{"formula": "AlSrSiH", "sg": "P3m1, No. 156", "xc": "r2SCAN", "formation energy per atom [eV per atom]": -0.53}
{"formula": "Zn3Li3PS3", "sg": "Cmc21, No. 36", "xc": "HSE06", "atomic volume [A^3/atom]": 17.5}
{"formula": "double perovskite barium indium tantalate", "xc": "r2SCANh", "magnetic moment [μB/atom]": 0.00}
{"formula": "BeCsP", "sg": "Cmcm, No. 63", "xc": "r2SCAN", "atomic volume [A^3/atom]": 38.9}
{"formula": "RbSn2BrF4", "sg": "Fmm2", "xc": "r2SCAN+rVV10", "mass per unit volume [g/cc]": 4.67, "cohesive energy of the solid [eV per atom]": 3.85}
{"formula": "Bi2GeTeSe3", "sg": "R3m, No. 160", "xc": "r2SCAN+rVV10", "calculated band gap [eV]": 0.54}
{"formula": "TiLi2Rb2Te4", "sg": "P42/mcm, No. 132", "case": "gap: HSE06, wavelength: 589, thickness: 500", "xc": "r2SCAN+rVV10 with independent particles and HSE06's gap, at long wavelengths", "static refractive index in the independent-particle approximation": 2.32, "static birefringence Δn (IPA)": 0.025}
{"formula": "AlGeSe", "sg": "P2/m", "xc": "HSE06+D3", "magnetic moment [μB/atom]": 0.00}